compound  system  method  remark  result
splitting of the silicon model compound Si(SiH3)F2-SiH3 at the Si-Si bond by the OH⁻ anion in water  1 further explicit water, etchant at 1 mol/L, associative path  ωB97M-V/SMD//B3LYP-D4  this method missed its lab check; no saddle was found, so a constrained structure stands in for it; in ωB97M-V/SMD it lies below a neighboring minimum, so is no barrier from that side; with so few waters the separated reactants lie too high, so the etchant seems too reactive  Gibbs energy of the first transition state relative to the separated reactants (Si-O forms and H transfer, 25 °C) 26.5 kJ/mol
the aqueous cleavage of the Ge-N bond of GeF3-NHGe(OH)3 (a cluster model of the oxidised surface of a nitride of Ge) by H3PO4  3 further explicit waters, etchant at 1 mol/L, associative path  LC-ωPBE-D3(BJ)/SMD//B3LYP-D4  this method missed its lab check; no saddle was found, so a constrained structure stands in for it  Gibbs energy of the first transition state relative to the separated reactants (Ge-O forms and H transfer, 25 °C) 22.9 kJ/mol
wet-chemical oxidation of the In-P bond in InP (In(OH)2(H2O)-PH2 cluster) by aqueous H2O2 containing H3O⁺  stepwise oxidation mechanism, with 3 additional explicit waters, etchant as a preformed complex at 1 M  ωB97M-V/SMD//B3LYP-D4  this method missed its lab check; probably too high, as this functional overestimates saddles with a long O-O bond; includes the metal's uptake of water; the metal may hold too few waters  Gibbs energy of the first transition state relative to the separated reactants (P-O forms, O-O breaks and 2 H transfers, 25 °C) 47.9 kJ/mol
the aqueous cleavage of the Si-O bond of SiH2(OSiH3)-OSiH3 (a cluster model of hydrogen silsesquioxane) by F⁻  3 further explicit waters, etchant at 1 mol/L, associative path  ωB97M-V/C-PCM//B3LYP-D4  this method missed its lab check; no saddle was found, so a constrained structure stands in for it  Gibbs energy of the first transition state relative to the separated reactants (Si-F forms, 25 °C) 47.3 kJ/mol; Gibbs energy of the second transition state relative to the separated reactants (Si-O breaks, 25 °C) 67.5 kJ/mol
Sn-N cleavage by F⁻(aq) in Sn(OH)3-NHSn(OH)3 (oxidized Sn nitride surface, cluster model)  with 3 extra explicit water molecules and 1 M etchant, route where the new group first attaches to the metal  PBE0-D3(BJ)/SMD//B3LYP-D4  this method missed its lab check; includes the metal's uptake of water; the metal may hold too few waters; forms with a further bridge, which can be much lower, were left out  Gibbs energy of the first transition state relative to the separated reactants (Sn-F forms and H transfer, 25 °C) -56.3 kJ/mol
aqueous-phase Si-C oxidation of SiF3-CH2SiH3 (cluster model of either SiC or SiCO) by HO2⁻  3 extra explicit H2O, [etchant] = 1 M, multistep oxidation pathway  ωB97M-V/C-PCM//B3LYP-D4  this method missed its lab check; no saddle was found, so a constrained structure stands in for it; in ωB97M-V/SMD it lies below a neighboring minimum, so is no barrier from that side  Gibbs energy of the first transition state relative to the separated reactants (Si-O forms, 25 °C) 24.0 kJ/mol
the aqueous cleavage of the Zr-N bond of Zr(OH)3-NH2 (a cluster model of the oxidised surface of a nitride of Zr) by H3PO4  3 further explicit waters, etchant at 1 mol/L, a path on which the metal first binds the new group  PBE0-D3(BJ)/SMD//B3LYP-D4  this method missed its lab check; includes the metal's uptake of water; the metal may hold too few waters  Gibbs energy of the first transition state relative to the separated reactants (Zr-O forms, 25 °C) -81.4 kJ/mol
Zn(OH)(H2O)2-OSn(OH)3 cluster (model of an In-, Ga-, Zn- or Sn-based oxide such as IGZO or ITO) undergoing Zn-O bond cleavage by oxalic acid in aqueous solution  with 3 extra explicit water molecules and 1 M etchant, route where the new group first attaches to the metal  PBE0-D3(BJ)/SMD//B3LYP-D4  this method missed its lab check; includes the metal's uptake of water; the metal may hold too few waters; forms with a further bridge, which can be much lower, were left out  Gibbs energy of the first transition state relative to the separated reactants (Zn-O forms, 25 °C) -121.5 kJ/mol; Gibbs energy of the second transition state relative to the separated reactants (Zn-O forms, 25 °C) -128.1 kJ/mol; Gibbs energy of the third transition state relative to the separated reactants (Zn-O breaks, 25 °C) -125.8 kJ/mol
aqueous H2O2 oxidation of Si(OH)2F-CH2SiH3 at its Si-C bond (cluster model of SiC or SiCO)  3 extra explicit H2O, [etchant] = 1 M, multistep oxidation pathway  ωB97M-V/SMD//B3LYP-D4  this method missed its lab check; in ωB97M-V/SMD it lies below a neighboring minimum, so is no barrier from that side  Gibbs energy of the first transition state relative to the separated reactants (Si-O forms and H transfer, 25 °C) 58.9 kJ/mol
acid hydrolysis of the Si–N bond in the silicon nitride cluster model Si(NHSiH3)(NH2)2-NH2 by H3O⁺ in aqueous solution  3 additional explicit H₂O, etchant at 1 mol L⁻¹, associative reaction path  LC-ωPBE-D3(BJ)/SMD//B3LYP-D4  this method missed its lab check  Gibbs energy of the first transition state relative to the separated reactants (Si-O forms, 25 °C) -8.8 kJ/mol; Gibbs energy of the first intermediate relative to the separated reactants (adduct, 25 °C) -22.9 kJ/mol; Gibbs energy of the second intermediate relative to the separated reactants (adduct, 25 °C) -11.9 kJ/mol; Gibbs energy of the third intermediate relative to the separated reactants (adduct, 25 °C) -2.7 kJ/mol; Gibbs energy of the fourth intermediate relative to the separated reactants (adduct, 25 °C) -77.3 kJ/mol
aqueous oxidation of the Si-Si bond of Si(OSiH3)(SiH3)(OH)-SiH3 (a cluster model of silicon with oxygen) by peracetic acid  3 extra explicit H2O, [etchant] = 1 M, multistep oxidation pathway  PBE0-D3(BJ)/SMD//B3LYP-D4  this method missed its lab check; no saddle was found, so a constrained structure stands in for it  Gibbs energy of the first transition state relative to the separated reactants (Si-O forms, 25 °C) 68.3 kJ/mol
the aqueous cleavage of the Si-O bond of Si(OH)3-OAl(OH)3⁻ (a cluster model of a silicate of Al) by water (helped by H3PO4)  3 further explicit waters, etchant at 1 mol/L, associative path  PBE0-D3(BJ)/SMD//B3LYP-D4  this method missed its lab check; in ωB97M-V/SMD it lies below a neighboring minimum, so is no barrier from that side; includes the metal's uptake of water; the metal may hold too few waters; forms with a further bridge, which can be much lower, were left out  Gibbs energy of the first transition state relative to the separated reactants (Si-O forms and H transfer, 25 °C) 47.6 kJ/mol; Gibbs energy of the second transition state relative to the separated reactants (H transfer, 25 °C) 41.0 kJ/mol
aqueous-phase scission of the tin–oxygen bond in Sn(OH)3-OSn(OH)3 (a molecular model for SnO2) by H3PO4  with 3 extra explicit water molecules and 1 M etchant, route where the new group first attaches to the metal  PBE0-D3(BJ)/SMD//B3LYP-D4  this method missed its lab check; the vibrations don't confirm a saddle; includes the metal's uptake of water; the metal may hold too few waters; forms with a further bridge, which can be much lower, were left out  Gibbs energy of the first transition state relative to the separated reactants (Sn-O forms and H transfer, 25 °C) -58.1 kJ/mol
the aqueous cleavage of the Si-C bond of Si(OH)3-CH2Si(OH)3 (a cluster model of SiC or SiCO) by water  3 further explicit waters, in pure water, associative path  LC-ωPBE-D3(BJ)/SMD//B3LYP-D4  this method missed its lab check; in ωB97M-V/SMD it lies below a neighboring minimum, so is no barrier from that side  Gibbs energy of the first transition state relative to the separated reactants (Si-O forms and 2 H transfers, 25 °C) 93.5 kJ/mol
the aqueous cleavage of the Si-H bond of SiH(GeH3)(OH)-H (a cluster model of SiGe) by F⁻  3 further explicit waters, etchant at 1 mol/L, associative path  ωB97M-V/C-PCM//B3LYP-D4  this method missed its lab check; no saddle was found, so a constrained structure stands in for it  Gibbs energy of the first transition state relative to the separated reactants (Si-F forms, 25 °C) 46.7 kJ/mol; Gibbs energy of the second transition state relative to the separated reactants (Si-H breaks, 25 °C) 74.4 kJ/mol
the aqueous cleavage of the Si-O bond of Si(OH)-O at a corner of the cube Si8O12, whose other corners bear H (a cluster model of SiO2) by water (helped by H3PO4)  3 further explicit waters, etchant at 1 mol/L, associative path  PBE0-D3(BJ)/SMD//B3LYP-D4  this method missed its lab check; in ωB97M-V/SMD it lies below a neighboring minimum, so is no barrier from that side  Gibbs energy of the first transition state relative to the separated reactants (Si-O forms and 2 H transfers, 25 °C) 81.5 kJ/mol
aqueous oxidation of the Si-Si bond of SiF3-SiH2BH3⁻ (a cluster model of boron-doped silicon) by HO2⁻  3 extra explicit H2O, [etchant] = 1 M, multistep oxidation pathway  ωB97M-V/SMD//B3LYP-D4  this method missed its lab check; no saddle was found, so a constrained structure stands in for it; continuum solvation is poor at so high a charge  Gibbs energy of the first transition state relative to the separated reactants (Si-O forms, 25 °C) 28.2 kJ/mol
aqueous-phase oxidation of SiH2(GeH3)-GeH3 (a cluster representing SiGe) at the Si-Ge bond by the HO2⁻ ion  no additional explicit water molecules, 1 M etchant, stepwise oxidation  r2SCAN-D4/SMD//B3LYP-D4  this method missed its lab check; no saddle was found, so a constrained structure stands in for it; with so few waters the separated reactants lie too high, so the etchant seems too reactive  Gibbs energy of the first transition state relative to the separated reactants (Si-O forms, 25 °C) 26.1 kJ/mol
H2O2-mediated oxidation of the silicon model compound SiH(SiH3)(OH)–H at the Si–H bond in aqueous solution  3 extra explicit H2O, [etchant] = 1 M, multistep oxidation pathway  DLPNO-CCSD(T)/CBS//B3LYP-D4 plus ωB97M-V/SMD solvation  this method missed its lab check; in ωB97M-V/SMD it lies below a neighboring minimum, so is no barrier from that side  Gibbs energy of the first transition state relative to the separated reactants (Si-O forms and H transfer, 25 °C) 81.3 kJ/mol
Si-H oxidation of SiF3-H by ClO⁻(aq)  3 extra explicit H2O, [etchant] = 1 M, multistep oxidation pathway  DLPNO-CCSD(T)/CBS//B3LYP-D4 plus ωB97M-V/SMD solvation  this method missed its lab check; no saddle was found, so a constrained structure stands in for it  Gibbs energy of the first transition state relative to the separated reactants (Si-O forms, 25 °C) 30.9 kJ/mol
the aqueous oxidation of the Si-H bond of SiH2(NH2)-H (a cluster model of hydrogen-rich nitride or polysilazane) by H2O2  3 further explicit waters, etchant at 1 mol/L, multistep oxidation  r2SCAN-D4/SMD//B3LYP-D4  this method missed its lab check; no saddle was found, so a constrained structure stands in for it  Gibbs energy of the first transition state relative to the separated reactants (Si-O forms, 25 °C) 59.3 kJ/mol
the aqueous cleavage of the Ge-O bond of GeH(GeH3)2-OH (a cluster model of germanium) by acid hydrolysis with H3O⁺  3 further explicit waters, etchant at 1 mol/L, associative path  r2SCAN-D4/SMD//B3LYP-D4  this method missed its lab check; no saddle was found, so a constrained structure stands in for it  Gibbs energy of the first transition state relative to the separated reactants (Ge-O forms, 25 °C) 26.4 kJ/mol; Gibbs energy of the second transition state relative to the separated reactants (Ge-O breaks, 25 °C) 31.0 kJ/mol
splitting of the silicon model compound SiF3-Si(OH)3 at the Si-Si bond by the HF2⁻ anion in water  3 additional explicit H₂O, etchant at 1 mol L⁻¹, associative reaction path  PBE0-D3(BJ)/SMD//B3LYP-D4  this method missed its lab check; in ωB97M-V/SMD it lies below a neighboring minimum, so is no barrier from that side  Gibbs energy of the first transition state relative to the separated reactants (Si-F forms, 25 °C) 5.5 kJ/mol
the aqueous cleavage of the Si-Si bond of Si(OH)3-Si(SiH3)3 (a cluster model of silicon) by water  3 further explicit waters, in pure water, associative path  ωB97M-V/SMD//B3LYP-D4  this method missed its lab check; in ωB97M-V/SMD it lies below a neighboring minimum, so is no barrier from that side  Gibbs energy of the first transition state relative to the separated reactants (Si-O forms, 25 °C) 55.0 kJ/mol
Si–Si oxidation by HO2⁻(aq) in silicon modeled as the Si(SiH3)F2-SiH3 cluster  2 extra explicit H2O, [etchant] = 1 M, multistep oxidation pathway  ωB97M-V/SMD//B3LYP-D4  this method missed its lab check; in ωB97M-V/SMD it lies below a neighboring minimum, so is no barrier from that side  Gibbs energy of the first transition state relative to the separated reactants (Si-O forms, 25 °C) 20.8 kJ/mol
cleavage of the Si-N bond in SiF3-NHSiF3 (a Si3N4 model cluster) by aqueous F⁻  3 additional explicit H₂O, etchant at 1 mol L⁻¹, associative reaction path  ωB97M-V/SMD//B3LYP-D4  this method missed its lab check  Gibbs energy of the first transition state relative to the separated reactants (Si-F forms, 25 °C) 16.7 kJ/mol; Gibbs energy of the first intermediate relative to the separated reactants (adduct, 25 °C) -54.6 kJ/mol; Gibbs energy of the second transition state relative to the separated reactants (Si-O forms, 25 °C) -33.4 kJ/mol; Gibbs energy of the second intermediate relative to the separated reactants (adduct, 25 °C) -40.9 kJ/mol; Gibbs energy of the third transition state relative to the separated reactants (3 H transfers, 25 °C) 2.4 kJ/mol; Gibbs energy of the third intermediate relative to the separated reactants (adduct, 25 °C) -51.1 kJ/mol
attack of aqueous F⁻, accompanied by NH4⁺, on SiGe (modeled by the GeH2(OH)-SiH3 cluster) with rupture of the Ge–Si bond  3 additional explicit water molecules, 1 M preassociated etchant, associative pathway  ωB97M-V/SMD//B3LYP-D4  this method missed its lab check; no saddle was found, so a constrained structure stands in for it  Gibbs energy of the first transition state relative to the separated reactants (Ge-F forms, 25 °C) 44.8 kJ/mol; Gibbs energy of the second transition state relative to the separated reactants (Ge-Si breaks, 25 °C) 134.7 kJ/mol
Si–Si bond cleavage in the SiGe cluster model SiF3-Si(SiH3)2GeH3 by OH⁻ in aqueous solution  3 additional explicit H₂O, etchant at 1 mol L⁻¹, associative reaction path  r2SCAN-D4/SMD//B3LYP-D4  this method missed its lab check; no saddle was found, so a constrained structure stands in for it  Gibbs energy of the first transition state relative to the separated reactants (Si-O forms and H transfer, 25 °C) 36.2 kJ/mol
hydrolysis of the Ge–O bond in the SiGe cluster model GeH2(SiH3)-OH by H2O in aqueous solution  3 additional explicit water molecules, pure water, associative mechanism  ωB97M-V/SMD//B3LYP-D4  this method missed its lab check; in ωB97M-V/SMD it lies below a neighboring minimum, so is no barrier from that side  Gibbs energy of the first transition state relative to the separated reactants (Ge-O forms and 2 H transfers, 25 °C) 101.7 kJ/mol; Gibbs energy of the second transition state relative to the separated reactants (Ge-O breaks and 2 H transfers, 25 °C) 101.3 kJ/mol
the aqueous cleavage of the In-As bond of InCl2(H2O)-AsH2 (a cluster model of InAs) by acid hydrolysis with H3O⁺  3 further explicit waters, etchant at 1 mol/L, hydrolysis  ωB97M-V/SMD//B3LYP-D4  this method missed its lab check; includes the metal's uptake of water; the metal may hold too few waters  Gibbs energy of the first transition state relative to the separated reactants (2 H transfers, 25 °C) 72.0 kJ/mol
aqueous H3O⁺ attack on the Si-O bond of the SiH(CH3)2-OSiH3 cluster (silylated oxide or low-k film model) by acid hydrolysis  3 additional explicit H₂O, etchant at 1 mol L⁻¹, associative reaction path  ωB97M-V/SMD//B3LYP-D4  this method missed its lab check; in ωB97M-V/SMD it lies below a neighboring minimum, so is no barrier from that side; probably too high, as the hydronium must stay beside the bond  Gibbs energy of the first transition state relative to the separated reactants (Si-O forms and 2 H transfers, 25 °C) 81.9 kJ/mol; Gibbs energy of the second transition state relative to the separated reactants (Si-O breaks, 25 °C) 67.9 kJ/mol
water-phase oxidation of Si-H in the SiGe model cluster SiH2(GeH3)-H by peroxyacetic acid with HF  stepwise oxidation mechanism, with 3 additional explicit waters, etchant as a preformed complex at 1 M  ωB97M-V/C-PCM//B3LYP-D4  this method missed its lab check; no saddle was found, so a constrained structure stands in for it; in ωB97M-V/SMD it lies below a neighboring minimum, so is no barrier from that side  Gibbs energy of the first transition state relative to the separated reactants (Si-O forms and H transfer, 25 °C) 103.8 kJ/mol